Task: estimate the r²SCAN+rVV10 result for a ferroelectric Pca2_1 ZrO2(111) film sandwiched between Ru(0001) electrodes under short-circuit conditions (6 cation planes thick, hcp Ru strained to fit the film, abrupt single-domain model, polarization counted from cubic fluorite, with 1/2 N added for each outermost cation at its top interface, polarized away from the top interface, at the interface that the polarization points away from) (remark: not checked against measurements).
Answer: N_contacts/A for N(film)–Ru(electrode) 13.1 per nm², shortest contact distance between film N and electrode Ru atoms 1.89 angstrom, mean contact distance between the film's nitrogen and the electrode's ruthenium atoms 1.95 angstrom, N_contacts/A for O(film)–Ru(electrode) 8.8 per nm², shortest contact distance between film O and electrode Ru atoms 2.18 angstrom and mean contact distance between the film's oxygen and the electrode's ruthenium atoms 2.24 angstrom

Task: estimate the r²SCAN+rVV10 result for a hexagonal wurtzite Al0.67Sc0.33N(0001) slab between the Ti-terminated (111) surfaces of two TiN electrodes shorted together (8 cation planes thick, ordered alloy with zigzag chains of the rarer cation, rock-salt TiN strained to fit the film, abrupt single-domain model, with Ru in place of the metal of the electrode's first plane at its top interface, polarized away from the top interface, at the interface that the polarization points away from) (remark: not checked against measurements; the electrode is strained by up to 5.6%; an electrode reconstructed).
Answer: N_contacts/A for N(film)–Ru(electrode) 10.9 per nm², shortest contact distance between film N and electrode Ru atoms 2.10 angstrom, mean contact distance between the film's nitrogen and the electrode's ruthenium atoms 2.14 angstrom, N_contacts/A for Sc(film)–Ru(electrode) 18.1 per nm², shortest contact distance between film Sc and electrode Ru atoms 2.69 angstrom and mean contact distance between the film's scandium and the electrode's ruthenium atoms 3.45 angstrom